| crystal | space group | theory | calculated onset above band gap [eV] | onset of direct absorption at 10 per μm [eV] | direct absorption at 589 nm [per μm] | efficiency of an ideal solar cell 0.5 μm thick by direct absorption [%] |
|---|---|---|---|---|---|---|
| AgCu2InF8 | I-4 | r2SCAN shifted to the HSE06 gap | 0.07 | 2.71 | 0.00 | 8.1 |
| BeSiAsP | I212121 | r2SCAN shifted to the HSE06 gap | 1.38 | 3.66 | 0.087 | 4.5 |